{"compound": "Pd₂O₃", "space_group": "R-3c", "method": "r2SCAN", "remark": "the magnetic order is undecided", "total magnetic moment per atom [μB per atom]": 0.07}
{"compound": "LiGaI₄", "space_group": "P2₁/c", "method": "HSE06+D3", "total magnetic moment per atom [μB per atom]": 0.00}
{"compound": "LiUSbO₆", "space_group": "R3", "method": "r2SCAN", "total magnetic moment per atom [μB per atom]": 0.00}
{"compound": "LiYPb₂", "space_group": "P4/nmm", "method": "r2SCAN", "total magnetic moment per atom [μB per atom]": 0.00}
{"compound": "Li₂Mn₂(PO₄)₃", "space_group": "P2₁/c", "method": "r2SCAN+U", "remark": "the magnetic order is undecided", "total magnetic moment per atom [μB per atom]": 0.00}
{"compound": "NaH₂P₃O₆F₆", "space_group": "P1", "method": "r2SCAN+rVV10", "total magnetic moment per atom [μB per atom]": 0.00}
{"compound": "Cs₄PtO₄", "space_group": "C2/m", "method": "r2SCAN+rVV10", "total magnetic moment per atom [μB per atom]": 0.00}
{"compound": "Cs₂Ca₃Br₈", "space_group": "R-3m", "method": "r2SCAN", "total magnetic moment per atom [μB per atom]": 0.00}
{"compound": "TlPb₂LuS₄", "space_group": "Cmmm", "method": "r2SCAN+rVV10", "total magnetic moment per atom [μB per atom]": 0.00}
{"compound": "K2AgFeBr6", "space_group": "P21/c", "method": "r2SCAN+rVV10", "total magnetic moment per atom [μB per atom]": 0.00}
{"compound": "KTcF5", "space_group": "C2/c", "method": "r2SCAN+rVV10", "total magnetic moment per atom [μB per atom]": 0.00}
{"compound": "Hg₅Ge₂Se₈", "space_group": "P-4", "method": "r2SCAN", "total magnetic moment per atom [μB per atom]": 0.00}
{"compound": "NaReO(PO₄)", "space_group": "C2/c", "method": "r2SCAN", "total magnetic moment per atom [μB per atom]": 0.00}
{"compound": "LuYCl₆", "space_group": "P-6", "method": "r2SCAN+rVV10", "total magnetic moment per atom [μB per atom]": 0.00}
{"compound": "LiCaP", "space_group": "F-43m", "method": "LAK", "total magnetic moment per atom [μB per atom]": 0.00}
{"compound": "LuAuBe₄", "space_group": "F-43m", "method": "r2SCAN", "total magnetic moment per atom [μB per atom]": 0.23}
{"compound": "Y6NiZn2", "space_group": "Immm", "method": "r2SCAN", "total magnetic moment per atom [μB per atom]": 0.00}
{"compound": "VSbO4", "space_group": "Cmcm", "method": "r2SCAN+U", "total magnetic moment per atom [μB per atom]": 0.00}
{"compound": "Cs₂CoO₃", "space_group": "C2/m", "method": "r2SCAN+rVV10", "total magnetic moment per atom [μB per atom]": 0.00}
{"compound": "Ra₂AgReO₆", "space_group": "Fm-3m", "method": "r2SCAN", "total magnetic moment per atom [μB per atom]": 0.00}
{"compound": "Mo2Be10C7", "space_group": "P-3m1", "method": "r2SCAN", "total magnetic moment per atom [μB per atom]": 0.00}
{"compound": "Cu3CrF12", "space_group": "P21/m", "method": "r2SCAN+U", "total magnetic moment per atom [μB per atom]": 0.00}
{"compound": "Sr₂Sb", "space_group": "P-62m", "method": "r2SCAN", "total magnetic moment per atom [μB per atom]": 0.33}
{"compound": "ScPtGa", "space_group": "Pnma", "method": "PBE", "total magnetic moment per atom [μB per atom]": 0.00}
{"compound": "Sc2Ir3Cu6Zn6", "space_group": "I4/mmm", "method": "r2SCAN", "total magnetic moment per atom [μB per atom]": 0.00}
{"compound": "CrMnPt₆", "space_group": "Fm-3m", "method": "PBE", "total magnetic moment per atom [μB per atom]": 0.59}
{"compound": "RbNaNiO₃", "space_group": "C2/c", "method": "r2SCAN", "total magnetic moment per atom [μB per atom]": 0.00}
{"compound": "Cu₂ZnCl₄", "space_group": "I-4", "method": "r2SCAN+rVV10", "total magnetic moment per atom [μB per atom]": 0.00}
{"compound": "Mg₂ZnP₂", "space_group": "P-3m1", "method": "r2SCAN", "total magnetic moment per atom [μB per atom]": 0.00}
{"compound": "TiNb₃", "space_group": "Fm-3m", "method": "PBE", "total magnetic moment per atom [μB per atom]": 0.00}
{"compound": "Cu₂As₂O₇", "space_group": "C2/c", "method": "r2SCAN", "total magnetic moment per atom [μB per atom]": 0.00}
{"compound": "RbZnAuSe₂", "space_group": "Cmme", "method": "HSEsol", "total magnetic moment per atom [μB per atom]": 0.00}